| formula | symmetry | theory | result |
|---|---|---|---|
| C8H18Br4Si2 | P-1 | r2SCAN+rVV10 | electric field gradient Vzz at Si -7.87 ×10²¹ V/m²; ηQ(Si) 0.44 |
| Rb₂CeBr₄Cl₂ | No. 12 | r2SCAN+rVV10 | electric field gradient Vzz at Rb -1.49 ×10²¹ V/m²; ηQ(Rb) 0.03; magnitude of CQ(Rb) 4.80 MHz; highest zero-field quadrupole resonance frequency of the Rb nuclei 2.40 MHz; electric field gradient Vzz at Ce -6.86 ×10²¹ V/m²; ηQ(Ce) 0.10 |